Computed values

crystal & system & method & normal kinetic energy of the O atom at 70.88 fs [eV] & normal kinetic energy of the O atom at 85.28 fs [eV] \\
\hline
fluorinated monoclinic HfO2(-111), with 18.3 F per nm² & recoil ejection of O from the surface, kick 50° from the outward normal at a random open azimuth to the O atom, which has 3 O-Hf bonds to the surface and lies 1.84 Å below the highest atom, 1.31 nm² cell at 0 K, one trajectory after a recoil of 14.48 eV & r²SCAN molecular dynamics & 1.00 & 0.98 \\